First-principles data

[r2SCAN+D3(BJ)] BiSbSe2Te [R3m, no. 160], 2D sheet, 2L: ionization energy = 5.59 eV
[vdW-DF-cx] HfSiC2(11-20) surface [R3m, no. 160], film 9.9 angstroms in thickness: ionization energy = 3.91 eV
[PBEsol] AgCl, (110) film, about 10 Å thick: ionization energy = 5.46 eV
[LDA] WSeTe [P6_3mc, no. 186], 2D sheet, 3L (remark: doubtful): ionization energy = 5.31 eV